DFT results

HSE06 ΔSCF on r²SCAN geometries run on diamond-cubic Ge (Fd-3m), Ga on Ge's site next to P on Ge's site, at the measured lattice, charge 0, atom: P with 3 Ge at 2.40 Å and 1 Ga at 2.41 Å, part of the defect (remark: such values missed their lab check, which had only other elements; one k-point can split like atoms by about 0.3 eV) finished: P 2p binding energy minus that of phosphorus substituting for germanium in charge state +1 = -0.49 eV
PBEsol ΔSCF on r²SCAN geometries run on alpha-quartz GeO2 (#152), V_Ge-P_Ge pair, charge -3, atom: P with 4 O at 1.47 to 1.60 Å, part of the defect (remark: such values missed their lab check, which had only other elements) finished: P 2p binding energy minus that of phosphorus substituting for germanium in charge state +1 = -3.54 eV
PBEsol ΔSCF on r²SCAN geometries run on zinc-blende GaP (F-43m), Mg on Ga's site next to a vacancy of P, charge 0, atom: P with 3 Ga at 2.33 to 2.34 Å and 1 Mg at 2.49 Å, 2.5 Å from the defect (remark: such values missed their lab check, which had only other elements; one k-point can split like atoms by about 0.3 eV) finished: P 2p core-level shift relative to the perfect crystal = -0.53 eV
PBEsol ΔSCF on r²SCAN geometries run on InP, Ta_In, charge +2, atom: P with 1 Ta at 2.40 Å and 3 In at 2.65 Å, 2.4 Å from the defect (remark: such values missed their lab check, which had only other elements; one k-point can split like atoms by about 0.3 eV) finished: P 2p core-level shift relative to the perfect crystal = 0.59 eV